Calculated properties

a-Si0.53Al0.35P0.12Ox | r2SCAN with HSE06's shift (remark: a learned potential made the glass) | calculated Tauc gap 6.70 eV | refractive index (633 nm) 1.528
a-Si–Se (35 at.% Si and 65 at.% Se) | r2SCAN with HSE06's shift (remark: a learned potential made the glass) | refractive index (1550 nm) 2.145
a-Ta0.64Zr0.15Ba0.13Si0.08Ox | r2SCAN+rVV10 (remark: a learned potential made the glass) | density ρ 6.791 g cm⁻³ | Young's modulus of elasticity 88.2 GPa | ⟨CN_cation⟩ 6.01 | average nearest-neighbor bond length 2.127 Å | ΔEf -3.17 eV atom⁻¹
amorphous Al48Zr35La17 oxynitride with 39% N | r2SCAN (remark: a learned potential made the glass) | static relative permittivity 17.2
amorphous silicon boron calcium oxynitride (Si0.88B0.06Ca0.06O0.456N0.969) | r2SCAN (remark: a learned potential made the glass) | static relative permittivity 7.42
amorphous aluminum silicon zirconium oxynitride (Al0.59Si0.22Zr0.19O0.682N0.682) | r2SCAN (remark: a learned potential made the glass) | static relative permittivity 13.0
a-Al0.46Hf0.29Ta0.25Ox | r2SCAN+rVV10 (remark: a learned potential made the glass) | density ρ 6.603 g cm⁻³ | Young's modulus of elasticity 123 GPa | ⟨CN_cation⟩ 5.36 | average nearest-neighbor bond length 1.953 Å | ΔEf -3.30 eV atom⁻¹
a-Sn0.56Si0.23In0.21Ox | r2SCAN+rVV10 (remark: a learned potential made the glass) | density ρ 5.677 g cm⁻³ | Young's modulus of elasticity 106 GPa | ⟨CN_cation⟩ 5.37 | average nearest-neighbor bond length 2.014 Å | ΔEf -2.02 eV atom⁻¹
amorphous Si84Sr16 oxide | r2SCAN (remark: a learned potential made the glass) | formation energy E_f -2.968 eV atom⁻¹
a-Ge–As–Te (9 at.% Ge, 9 at.% As and 82 at.% Te) | r2SCAN+rVV10 (remark: a learned potential made the glass) | density ρ 5.520 g cm⁻³ | Young's modulus of elasticity 17.9 GPa | ⟨CN⟩ 2.41 | average nearest-neighbor bond length 2.736 Å | ΔEf 0.106 eV atom⁻¹
a-Si0.64B0.24Al0.07P0.05Ox | r2SCAN (remark: a learned potential made the glass) | static relative permittivity 3.87
a-Sn0.71W0.16Mg0.13Ox | r2SCAN with HSE06's shift (remark: a learned potential made the glass) | calculated Tauc gap 3.25 eV | refractive index (633 nm) 2.019
amorphous Zr40Hf39Al21 oxynitride with 7% N | r2SCAN+rVV10 (remark: a learned potential made the glass) | density ρ 6.831 g cm⁻³ | Young's modulus of elasticity 140 GPa | ⟨CN_cation⟩ 6.07 | average nearest-neighbor bond length 2.084 Å | ΔEf -3.44 eV atom⁻¹
amorphous Zn50Al28Sn15Ga7 oxide | r2SCAN with HSE06's shift (remark: a learned potential made the glass) | refractive index (633 nm) 1.898
amorphous hafnium tellurium oxide (Te/(Hf+Te) = 0.09) | r2SCAN with HSE06's shift (remark: a learned potential made the glass) | calculated Tauc gap 4.82 eV | refractive index (633 nm) 2.093
amorphous silicon aluminum oxynitride (Si0.85Al0.15O0.77N0.77) | r2SCAN with HSE06's shift (remark: a learned potential made the glass) | calculated Tauc gap 5.41 eV | refractive index (633 nm) 1.781
Ni–Zr metallic glass (79 at.% Ni and 21 at.% Zr) | r2SCAN (remark: a learned potential made the glass) | density ρ 8.528 g cm⁻³ | ⟨CN⟩ 12.1 | average nearest-neighbor bond length 2.603 Å | ΔEf -0.239 eV atom⁻¹
amorphous indium zinc oxide (In0.83Zn0.17O1.415) | r2SCAN+rVV10 (remark: a learned potential made the glass) | density ρ 6.691 g cm⁻³ | Young's modulus of elasticity 109 GPa | ⟨CN_cation⟩ 5.37 | average nearest-neighbor bond length 2.135 Å | ΔEf -1.74 eV atom⁻¹
a-Ge–As–Se (37 at.% Ge, 20 at.% As and 43 at.% Se) | r2SCAN+D3 (remark: a learned potential made the glass) | formation energy E_f -0.0699 eV atom⁻¹
amorphous Hf70La23Y7 oxynitride with 43% N | r2SCAN (remark: a learned potential made the glass) | static relative permittivity 24.8
a-Si–Se–S (36 at.% Si, 50 at.% Se and 14 at.% S) | r2SCAN+rVV10 (remark: a learned potential made the glass) | density ρ 3.001 g cm⁻³ | Young's modulus of elasticity 15.9 GPa | ⟨CN⟩ 2.72 | average nearest-neighbor bond length 2.264 Å | ΔEf -0.423 eV atom⁻¹
a-Ga–Ge–Si–Se (20 at.% Ga, 14 at.% Ge, 12 at.% Si and 54 at.% Se) | r2SCAN with HSE06's shift (remark: a learned potential made the glass) | refractive index (1550 nm) 2.767
amorphous silicon calcium zirconium oxynitride (Si0.58Ca0.28Zr0.14O1.126N0.396) | r2SCAN with HSE06's shift (remark: a learned potential made the glass) | calculated Tauc gap 4.40 eV | refractive index (633 nm) 1.817
a-Ta0.5Hf0.22Ti0.18Y0.1Ox | r2SCAN with HSE06's shift (remark: a learned potential made the glass) | calculated Tauc gap 4.37 eV | refractive index (633 nm) 2.130
a-Hf0.53Nb0.28Zn0.19Ox | r2SCAN (remark: a learned potential made the glass) | static relative permittivity 21.6
a-Sn0.33Zn0.3Al0.23Hf0.14Ox | r2SCAN+rVV10 (remark: a learned potential made the glass) | density ρ 6.166 g cm⁻³ | Young's modulus of elasticity 127 GPa | ⟨CN_cation⟩ 5.19 | average nearest-neighbor bond length 2.002 Å | ΔEf -2.34 eV atom⁻¹
a-B0.47Mg0.19Zr0.18Si0.16Ox | r2SCAN with HSE06's shift (remark: a learned potential made the glass) | calculated Tauc gap 5.87 eV | refractive index (633 nm) 1.700
amorphous Si79La15Mg6 oxide | a learned potential | density ρ 2.879 g cm⁻³ | number density of atoms 66.80 atoms/nm³ | ⟨CN_cation⟩ 4.414
a-In0.39Ga0.29Zn0.19W0.13Ox | r2SCAN with HSE06's shift (remark: a learned potential made the glass) | calculated Tauc gap 3.16 eV | refractive index (633 nm) 2.034
amorphous hafnium silicon lanthanum oxynitride (Hf0.52Si0.32La0.16O1.396N0.349) | r2SCAN with HSE06's shift (remark: a learned potential made the glass) | calculated Tauc gap 4.36 eV | refractive index (633 nm) 2.025
a-Al0.48Hf0.33Ti0.19Ox | r2SCAN+rVV10 (remark: a learned potential made the glass) | density ρ 5.697 g cm⁻³ | Young's modulus of elasticity 148 GPa | ⟨CN_cation⟩ 5.39 | average nearest-neighbor bond length 1.953 Å | ΔEf -3.41 eV atom⁻¹
amorphous Si24Ga17Se59 | r2SCAN (remark: a learned potential made the glass) | static relative permittivity 8.94